Computed values

Task: estimate the GGA-PBEsol result for the (11-20) face of InAlPSb (R3m, #160) (8.4 Å thin film).
Answer: E_surf 0.4 J/m^2

Q: What does r²SCAN give for the (100) surface of CaSb2 (Cmcm) (4.6 Å film)?
A: The conduction band minimum below the vacuum level is 3.7 eV.

Task: estimate the DFT-LDA result for the (1 0 0) face of GeSi3 (Fmm2, #42) (H-terminated 5.8 Å slab).
Answer: conduction band minimum below the vacuum level 3.3 eV

Q: What does GGA-PBE give for Pb substituting for Y in Y2O2Te (I4/mmm) (25% Pb)?
A: The theoretical max. energy gap near EF is 1.146 eV and the theoretical HOMO-LUMO gap is 0.000 eV.

Q: What does r²SCAN give for a neutral vacant Se site (VSe) in a sheet of ZrSSe (36 atoms/cell) (remark: doubtful: the moment doesn't fit the electron count, so bands are partly filled on this k-mesh)?
A: The theoretical max. energy gap near EF is 1.312 eV and the theoretical HOMO-LUMO gap is 0.000 eV.

Q: What does HSE give for a sheet of Sb2Te3 (R-3m) (1 layer)?
A: The theoretical E_gap is 1.0 eV.
When bulk Sb2Te3 (tetradymite, R-3m) is measured, the band gap is 0.3 eV (298 K).

Task: estimate the GGA-PBEsol result for the (1 0 0) face of BiTaTe4 (Pmn21, #31) (3.9 Å thin film).
Answer: average distance from each atom to its closest neighbor 2.668 Å, film thickness t from the outermost nuclear positions 3.022 Å and minimum nearest-neighbour distance 2.604 Å

Task: estimate the GGA-PBEsol result for a sheet of CdPO3.
Answer: mean 2D Young's modulus 68.30 N/m

Q: What does r2SCAN+D3(BJ) give for a nanosheet of In2TeSe (R3m, #160) (2 layers thick)?
A: The energy of cleavage is 0.3 J/m^2.

Q: What does rev-vdW-DF2 give for a Ga substitutional on Sn (GaSn) in SnO (Pmmn, #59) (6.25% Ga-doped, under -1.6% (100) epitaxial strain)?
A: The unit cell dimension a is 3.777 Å, the b-axis lattice constant is 3.857 Å, the cell parameter along the c axis is 4.672 Å, the average distance from the dopant site to its 4 nearest neighbors is 2.161 Å and the volumetric strain based on volume per atom is -1.862 %.

Q: What does GGA-PBEsol give for SiGe (P3m1, #156)?
A: The unit cell dimension a is 3.915 Å and the cell parameter along the c axis is 6.455 Å.

Task: estimate the r²SCAN result for the (1 0 0) face of γ′-Cu3Al (4.2 Å thin film).
Answer: E_surf 1.5 J/m^2

Q: What does SevenNet-0 (machine-learned potential) give for Te4TiGeO12 (P-1, #2)?
A: The atomic volume is 17 Å3/atom.

Q: What does GGA-PBEsol give for the (11-20) face of MnSb (P63/mmc, #194) (8.0 Å thin film)?
A: The E_vac − EF is 4.4 eV.

Q: What does GGA-PBEsol give for TaMoCN (P-6m2, #187)?
A: The density of electronic states g(E) within roughly 0.4 eV on either side of the Fermi level is 0.414 states/eV per atom.

Task: estimate the GGA-PBE result for the (11-20) face of RbO3Cl (R3m, #160) (9.1 Å thin film).
Answer: conduction band minimum below the vacuum level 1.2 eV

Q: What does PBE+D3(BJ) give for the (100) surface of Ag3PS4 (Pmn21) (11.3 Å film)?
A: The conduction band minimum below the vacuum level is 3.8 eV.

Task: estimate the DFT-LDA result for HgZn3S2Se2 (Amm2).
Answer: E_form -0.6 eV/atom

Task: estimate the GGA-PBE result for a C substitutional on P (CP) (site 2 of 2) in In5P2As3 (Cm, #8) (1 out of 6).
Answer: theoretical HOMO-LUMO gap 0.000 eV

Task: estimate the PW91 result for the (11-20) surface of HfTaO4 (R-3m) (7.1 Å film).
Answer: E_vac − EF 2.9 eV

Q: What does DFT-LDA give for a nanosheet of HfSTe (P3m1, #156) (number of layers: 1)?
A: The density of electronic states g(E) within roughly 0.2 eV on either side of the Fermi level is 0.249 states/eV per atom.

Task: estimate the WC result for the (1 1 0) face of zincblende CdS (F-43m, #216) (8.3 Å thin film).
Answer: E_surf 0.5 J/m^2

Q: What does r²SCAN give for the (0 1 0) face of NbW3 (Cmmm, #65) (9.0 Å thin film)?
A: The E_vac − EF is 4.8 eV.

Q: What does GGA-PBE give for a neutral vacant O site (VO) in Si2COS (Cc, #9) (30-atom cell, chemical potentials of the pure elements) (remark: doubtful: it includes the strain energy of another functional's geometry)?
A: The formation energy is 4.8 eV.